rev-vdW-DF2 run on Al(N(CH3)2)Cl on the Al/Ir-terminated IrAl(110) surface finished: minimum adsorbate–surface Al–Ir distance = 2.54 Å, minimum Al(ads)-Al(surf) bond distance = 2.69 Å, minimum adsorbate–surface N–Al distance = 2.03 Å, r(Al–N) within the adsorbate = 1.93 Å, r(C–N) within the adsorbate = 1.48 Å, r(Al–Cl) within the adsorbate = 2.13 Å